Computed values

Q: What does r2SCAN+rVV10 give for a surface Ti atom (bonded to 5 O and H; 1.7 Å below the adsorbate-free surface's top heavy atom) beside intact adsorbed trisilylamine on (001)-oriented anatase TiO2 after surface hydroxylation (4.7 × 10¹⁴ terminal OH groups/cm²) (coverage 0.78 × 10¹⁴ cm⁻²) (remark: the real surface's full reconstruction is left out)?
A: The length of the shortest titanium–oxygen bond is 1.89 Å, the distance from Ti to its farthest bonded O neighbor is 1.95 Å and the bonded Ti–H distance is 1.93 Å.